Experiment gives Na0.5Bi0.5TiO3 (alloy, rhombohedral perovskite, R3c) a density of 6.01 g/cm³ (ceramic, X-ray density, powder XRD Rietveld). At the r2SCAN meta-GGA level, NaBiTi2O6 [R3, no. 146] shows a theoretical density of 5.99 g/cc, an energy relative to the most stable decomposition products of 12 meV per atom and a cohesive energy (E_coh) of 5.62 eV per atom. According to r2SCAN meta-GGA, TcBe2 [Fd-3m, no. 227] has a theoretical density of 6.65 g/cc, an energy relative to the most stable decomposition products of 9 meV per atom, a cohesive energy (E_coh) of 5.03 eV per atom and a D(E_F) of 0.41 per eV per atom.